Simulation summary

stack of MoSe2, WSe2 and WSe2 (bottom to top) in AbA CaC BcB stacking, stacking listed bottom to top, anions in uppercase, layers strained to a common in-plane lattice constant; HSE06 on r2SCAN+rVV10 geometries (remark: not checked against measurements); share of the conduction band minimum on layer 2 from the bottom 0.00 %; share of the conduction band minimum on layer 3 from the bottom 0.00 %
stack of MoS2, WS2 and WS2 (bottom to top) in AbA BaB CbC stacking, stacking listed bottom to top, anions in uppercase, layers strained to a common in-plane lattice constant; rev-vdW-DF2 with spin-orbit coupling (remark: not checked against measurements); share of the conduction band minimum on layer 2 from the bottom 40 %; share of the conduction band minimum on layer 3 from the bottom 21 %